First-principles data

## platinum nickel lead silicide PtNi3Pb2Si2 [#6], in the unit cell of PtNi3Ge2Si2
GGA-PBE results
density of states N(E) averaged over approximately EF ± 0.2 eV: 0.276 states/eV per atom